Computed values

[RPBE//r2SCAN+rVV10] α-cristobalite SiO₂(101) with a surface chlorine density of 4.9 nm⁻², etch step (*O)3SiCl + HCl(g) + H2O(g) → (*O)2SiCl2 + *OH + H2O(g) (HCl breaking the Si-O back bond, with H2O as the proton's relay), 1.63 nm² slab model (remark: r2SCAN+rVV10 missed its lab check on barriers): E(TS) − E(adsorbed reactants) = 2.10 eV, transition-state energy relative to the separated reactants = 2.12 eV, reverse barrier from the adsorbed products = 0.08 eV